r²SCAN predicts that a neutral Fe-on-Sc antisite (site 2 of 5) in Sc12FeAl3 in P4/mmm (32-atom cell) has a largest spin moment on one atom of 3.156 μB. DFT-LDA predicts that ZrTaCo₄ in #216 (remark: doubtful: the smearing may have much effect on the result) has a largest spin moment on one atom of 0.000 μB. HSE12 gives Co₄InO₈ in #216 (remark: doubtful: the run may have ended in a false, metastable or unconverged electronic or spin state) a largest spin moment on one atom of 0.200 μB. GGA-PBEsol predicts that the (112̄0) NaPrS₂ surface in #166 (6.1 Å thick layer) has a largest spin moment on one atom of 2.038 μB. HSE06+D3 gives an atomically thin sheet of copper(II) tetracyanidoborate in #12 (1 monolayer) a largest spin moment on one atom of 0.793 μB. HSEsol predicts that neutral Mg on the Fe site in Mg₂Fe₃P in #166 (calculated in a cell of 24 atoms) (remark: not the ground state) has a largest spin moment on one atom of 2.821 μB. r2SCAN+rVV10 predicts that gamma-cupric molybdate has a largest spin moment on one atom of 0.691 μB. HISS predicts that Ba₂LaRuS₃O₃ in #42 has a largest spin moment on one atom of 1.843 μB.